## Si(100) (2×1) reconstructed surface with every dimer atom capped by one Cl, reaction Cl* + MoOCl4 → MoOCl5* (bound by one of its O in the place of that Cl), 1.18 nm² cell
r²SCAN+rVV10 results
d(Mo–Cl) of the new bond in the product: 2.29 angstrom
d(O–Si) of the new bond in the product: 1.65 angstrom